First-principles data

Formula; System; Functional; Remark; Result
clean (001) surface of C54-TiSi2; "reaction [C5H7O2]* + Ru(tmm)(CO)3 → [C5H7O2]Ru(tmm)(CO)2* + CO (Ru(tmm)(CO)3 = tricarbonyl(trimethylenemethane)ruthenium) at a full inhibitor layer of acetylacetone (enol) (bound by Hacac → C5H7O2* + H*; 2.6 per nm²), 1.57 nm² cell"; rev-vdW-DF2//r²SCAN+rVV10; "not checked against measurements; the slab has a lower form"; reaction energy (from the separated reactants to the separated products) 1.99 eV
bond cleavage in MoO(NH2)Cl3* yielding MoO(NH)Cl3* and H* on the Mo/N-terminated (001) facet of β-phase Mo2N; -; optB88-vdW//rev-vdW-DF2; this method puts whole depositions too far uphill; reaction energy (each species adsorbed separately) 0.29 eV
N(CH3)2 transfer from Al(N(CH3)2)3F* to the Al-terminated Al3Ti(110) surface to give Al(N(CH3)2)2F* and N(CH3)2*; -; optB88-vdW//rev-vdW-DF2; this method puts whole depositions too far uphill; reaction energy (each species adsorbed separately) -0.78 eV
Ru(C2H5)Cl(CO)3* + H* → RuCl(CO)3* + C2H6* on Al-terminated RuAl(100); -; rev-vdW-DF2; this method puts whole depositions too far uphill; reaction energy (each species adsorbed separately) -0.85 eV
the reaction Me-amd* + CH3CH2OH* → HMe-amd* + CH3CH2O* on Cu(111); HMe-amd: N,N'-dimethylacetamidine, Me-amd: N,N'-dimethylacetamidinate; rev-vdW-DF2; not checked against measurements; reaction energy (each species adsorbed separately) -0.12 eV
reaction Ti(CH3CH(CH3)O)4* → Ti(CH3CH(CH3)O)3* + CH3CH(CH3)O* on Al-terminated γ-TiAl(110); -; r²SCAN+rVV10//rev-vdW-DF2; "this method puts whole depositions too far uphill; the slab's lower magnetic state isn't used"; reaction energy (each species adsorbed separately) 0.29 eV
RhH(PF3)3* → RhH(PF3)2* + PF3* on Si-terminated RhSi(011) (MnP-type, b < a < c); -; optB88-vdW//rev-vdW-DF2; this method puts whole depositions too far uphill; reaction energy (each species adsorbed separately) -0.58 eV
H-transfer step from adsorbed CH3CH(CH2)NC(CH3)NCH(CH3)CH3 to the Co(0001) surface, CH3CH(CH2)NC(CH3)NCH(CH3)CH3* → CH3CH(CH)NC(CH3)NCH(CH3)CH3* + H*; -; RPBE//rev-vdW-DF2; not checked against measurements; reaction energy (each species adsorbed separately) -0.18 eV
amorphous HfO2 surface with an OH density of 6.7 nm⁻²; "reaction O-H* + Ru(tmm)(CO)3 → O-Ru(CO)3(tmm·H)* (Ru(tmm)(CO)3 = tricarbonyl(trimethylenemethane)ruthenium) at a full inhibitor layer of ethanol (bound by EtOH + OH* → C2H5O* + H2O; 5.9 per nm²), less one molecule per cell,, 1.19 nm² cell"; optB88-vdW//r²SCAN+rVV10; "not checked against measurements; one patch of a glass that a learned potential made"; reaction energy (from the separated reactants to the adsorbed products) 1.06 eV
the reaction Mo(CH2CHCHCH2)2* → Mo(CH2CHCHCH2)* + CH2CHCHCH2* on Mo(110); -; rev-vdW-DF2; this method puts whole depositions too far uphill; reaction energy (each species adsorbed separately) -0.13 eV
Ru(0001) (clean surface); reaction TaCl5 → TaCl4* + Cl*, 1.01 nm² cell; RPBE//r²SCAN+rVV10; not checked against measurements; reaction energy (from the separated reactants to the adsorbed products, with the surface annealed) -1.91 eV
splitting of surface-bound Zn(C2H5)(acac) into Zn(C2H5)* and acac* at Rh(111); acac: acetylacetonate; RPBE//rev-vdW-DF2; this method puts whole depositions too far uphill; reaction energy (each species adsorbed separately) -0.28 eV